Computed values

LAK on r2SCAN geometries gives an O atom (bonded to 1 In and 2 Ga; 3.73 Å from the defect) at an O vacancy holding two H (charge +2; as one H on metal and a hydroxyl; the missing O was bonded to 2 Ga and 2 Zn; nearest metals Ga at 1.8 Å, Ga at 1.9 Å, Zn at 2.6 Å, Zn at 3.4 Å and Zn at 3.6 Å) in amorphous InGaZnO4 of low density (5.24 g/cm³) (remark: such values missed their lab check; a learned potential made the glass; includes a lasting rearrangement of the glass) a C_Q(¹⁷O) of 4.88 MHz.

HSE06 on r2SCAN geometries gives an O atom (bonded to 4 In at 2.10 to 2.31 Å) in amorphous In-Ga-Zn oxide (In:Ga:Zn = 2:3:1) (defect-free, quenched sample 2) (remark: such values missed their lab check; a learned potential made the glass; the sign means little, as η is near 1) a C_Q(¹⁷O) of -2.54 MHz.